Calculated properties

Q: What does HSE06 hybrid DFT give for MgSrGe4 (P6/mmm)?
A: The computed energy gap is 0.00 eV.

Task: estimate the DFT (PBEsol) result for SnBaSb2O8 (C2/m) (remark: doubtful).
Answer: harmonic mean of the directional hole effective masses 2.405 m_e

Task: estimate the HSE12 result for PdTeO3 (P2_1/m) (biaxial ε_∥ = -1%, (001) plane).
Answer: photon energy at which the absorption coefficient reaches 10 μm⁻¹ 3.802 eV, optical reflectivity at a wavelength of 589 nm 15.78 %, index of refraction at 589 nm 2.318, k at 589 nm 0.000, index of refraction at 193 nm 2.605 and k at 193 nm 1.584

Q: What does r2SCAN meta-GGA give for In4AgCuNi6 (I4/mmm)?
A: The formation enthalpy is 0.00 eV/atom.

Task: estimate the DFT (PBEsol) result for LiCs2NF6 (Fm-3m).
Answer: computed energy gap 2.79 eV

Q: What does r2SCAN meta-GGA give for Ti2NiZn5 (I4/mmm)?
A: The volume per atom is 13.9 Å3/atom.

Task: estimate the r2SCAN meta-GGA result for Zn3SrBa3Br14 (P31m).
Answer: formation enthalpy -1.96 eV/atom

Q: What does SevenNet-l3i5 (machine-learned potential) give for TaCs2Br4I2 (I4/mmm) (remark: without LO-TO splitting)?
A: The highest Γ-point phonon frequency is 181 cm^-1.

Task: estimate the r2SCAN meta-GGA result for Ga4N2PAs (P3m1).
Answer: volume per atom 16.2 Å3/atom

Task: estimate the AM05 result for Co3W (Pm-3n) (magnetic moments reversed on every other (111) plane).
Answer: computed energy gap 0.00 eV

Task: estimate the HSE06 hybrid DFT result for Ta2Na2Se3S (P3m1) (biaxial ε_∥ = -2%, (0001) plane).
Answer: electron effective mass m* 0.42 m_e

Task: estimate the vdW-DF-C09 result for RbNbCl6 (C2/m) (on the lattice of RbVCl6).
Answer: electron effective mass m* 1.27 m_e

Task: estimate the HSE06 hybrid DFT result for AlCdAgTe3 (Cm) (remark: doubtful).
Answer: harmonic mean of the directional hole effective masses 0.625 m_e

Task: estimate the SCC-DFTB+LJ (tight binding) result for C22H14N2 (P2_1/c).
Answer: computed E_g^dir 2.575 eV

Q: What does EAM (force field) give for Al6CuTi2Pt3 (Cmmm) (remark: doubtful: it relaxed to a cell whose proportions differ from the given one's by over 8%)?
A: The K_0 is 140 GPa.

Q: What does HSE06 hybrid DFT give for Al6PAs5 (R3)?
A: The computed E_g^dir is 2.649 eV, the VRH shear modulus G is 44.52 GPa, the E_Hill is 112.4 GPa, the stiffness matrix element C11 is 143.7 GPa, the stiffness matrix element C12 is 52.94 GPa and the stiffness matrix element C13 is 37.67 GPa.

Task: estimate the SevenNet-0 (machine-learned potential) result for SnSb3 (Pmm2).
Answer: volume per atom 31.5 Å3/atom

Q: What does MGGAC give for AgKO2 (Pmmm)?
A: The harmonic mean of the directional hole effective masses is 1.758 m_e.

Task: estimate the r2SCAN meta-GGA result for SnPbTi2O6 (Amm2).
Answer: theoretical density 6.794 g/cm³, average nearest-neighbor distance 1.954 Å, lattice parameter a 7.749 Å, lattice constant b 5.631 Å, lattice parameter c 5.799 Å and mean Sn-site bond distance (CN = 12) 2.832 Å

Task: estimate the DFT-LDA result for RuPu (Pm-3m) (ε_[110] = +1.6%, uniaxial) (remark: doubtful).
Answer: net magnetization 2.12 μB per atom

Task: estimate the r2SCAN+D3(BJ) result for Ga2TeS (P-3m1) (ε_[1-100] = -0.8%, uniaxial).
Answer: computed energy gap 0.23 eV

Q: What does DFT (PBEsol) give for CrZr2HfC4 (C2/m) (lattice parameters set to HfTi2CrC4 values)?
A: The near-Fermi-level density of states (DOS, window half-width ≈ 0.2 eV) is 0.465 states/eV per atom, the spin polarization near the Fermi level is 33.02 % and the maximum local spin moment is 0.712 μB.

Task: estimate the SevenNet-l3i5 (machine-learned potential) result for SnAlAgSc (Pmmm) (remark: without LO-TO splitting).
Answer: highest Γ-point phonon frequency 202 cm^-1

Q: What does WC give for ZnMn (P4/mmm) (magnetic configuration: parallel)?
A: The near-Fermi-level density of states (DOS, window half-width ≈ 0.4 eV) is 0.767 states/eV per atom, the spin polarization near the Fermi level is -32.22 % and the maximum local spin moment is 2.769 μB.
In experiments on Mn0.50Zn0.50 (alloy, β1, CsCl type, Pm-3m), the ordered moment is 3.4 μB (for Mn, canted, total Mn moment, neutron diffraction).

Task: estimate the DFT (PBEsol) result for Mn2Ir3Zn (P4/mmm) (on the lattice of W2Ir3Zn).
Answer: near-Fermi-level density of states (DOS, window half-width ≈ 0.2 eV) 0.887 states/eV per atom, spin polarization near the Fermi level 14.99 % and maximum local spin moment 2.696 μB

Task: estimate the PET-OMat-S (machine-learned potential) result for Sn2Co2Au (Pmma).
Answer: formation enthalpy -0.08 eV/atom

Q: What does DFT (PBEsol) give for Bi2CaSr2 (Cmc2_1) (biaxial ε_∥ = +3%, (001) plane)?
A: The maximum first-shell bond length around bismuth is 3.641 Å and the strain perpendicular to the (001) plane is -4.883 %.

Q: What does BEEF-vdW give for A15 V3Sn (Pm-3n) (-2.4% uniaxial strain along [111])?
A: The near-Fermi-level density of states (DOS, window half-width ≈ 0.2 eV) is 1.548 states/eV per atom, the strain-induced change in total energy is -0.130 meV per atom and the longitudinal stress in uniaxial tension (+) or compression (−) is -0.658 GPa.

Task: estimate the SevenNet-l3i5 (machine-learned potential) result for CoLaGe (I4_1md).
Answer: stiffness matrix element C44 13.11 GPa, Voigt-Reuss-Hill Poisson ratio ν_VRH 0.423, polycrystalline P-wave velocity 3.965 km s⁻¹, transverse elastic wave velocity in the polycrystal 1.450 km s⁻¹ and elastic-constant Debye temperature T_D 177.4 K

Q: What does ωB97X give for SnGaBa2As (P2_1/m)?
A: The computed E_g^dir is 4.694 eV.

Q: What does PBEsol+DMFT give for VBa2O3 (C2/m) (lattice parameters set to Sr2VO3 values)?
A: The computed energy gap is 1.73 eV.

Q: What does HSE06 hybrid DFT give for SiO2 (P6322)?
A: The lattice parameter a is 5.091 Å, the lattice parameter c is 8.552 Å, the theoretical density is 2.079 g/cm³, the average nearest-neighbor distance is 1.604 Å, the smallest first-neighbour distance of oxygen is 1.601 Å and the maximum first-shell bond length around oxygen is 1.608 Å.
Measurements on it find a = 5.01 Å (β-tridymite (intermediate)). Measurements on SiO2 (hexagonal quartz-like) find a density of 2.65 g/cm³.